Calculated properties

r²SCAN+rVV10 shifted to the HSE06 gap run on Ba₂OI₂ (#72) finished: static index of refraction (electronic only) = 1.93, high-frequency dielectric constant ε∞ = 3.72, refractive index at 589 nm = 1.98, optical birefringence (λ → ∞) = 0.020, birefringence at 589 nm = 0.021, νd = 28
r²SCAN+U run on Cs₂Cu₃NiF₁₀ (#2) finished: NV (300 K) = 4e+20 cm^-3, energy offset ΔE to the next same-spin valence band = 0.55 eV, absolute VBM↑–VBM↓ separation = 0.51 eV